Computed values

| crystal | space group | system | theory | remark | isotropic ¹⁷⁷Hf hyperfine coupling a [MHz] | axial ¹⁷⁷Hf hyperfine coupling b (A∥ = a + 2b) [MHz] |
|---|---|---|---|---|---|---|
| monoclinic hafnium dioxide | - | La(Hf)-Y(Hf), charge -1, spin 1/2, about C1 symmetry, nucleus: Hf with 7 O at 2.03 to 2.30 Å, 4.0 Å from the atom with the most spin | PBEsol on HSE06 geometries | this charge is never the stable one; the isotropic part lacks core polarization | 3.95 | 3.66 |
| ordered Hf0.5Zr0.5O2 | Pc | La(Zr)-Y(Hf), polar orthorhombic phase, Hf and Zr in alternate (001) planes, charge -1, spin 1/2, about C1 symmetry, nucleus: Hf with 7 O at 2.02 to 2.27 Å, 4.01 Å from the atom with the most spin | DFT-HSE06 | this charge is never the stable one; the isotropic part lacks core polarization | 12.7 | 4.83 |